DFT results

Calculations on iron atom replacing molybdenum next to a missing tellurium atom in a free-standing 2H-MoTe2 monolayer with DFT-HSE06 (remark: the defect holds the carrier little better than the perfect sheet does; such values missed their lab check) yield a (-1/-2) thermodynamic transition level above the valence band edge of 1.63 eV, a (-1/-2) thermodynamic transition level below the conduction band edge of -0.06 eV and an ε(-1/-2) vs. vacuum of -3.59 eV.
Calculations on interstitial Rh in alpha-Al2O3 in R-3c (in its lowest form at each charge) with DFT-r2SCAN (remark: not checked against measurements) yield a (+2/+1) thermodynamic transition level above the valence band edge of 3.13 eV, a pressure coefficient of the (+2/+1) charge transition level with respect to the valence band edge of 1 meV/GPa and a pressure coefficient of the depth of the (+2/+1) charge transition level below the conduction band edge of 49 meV/GPa.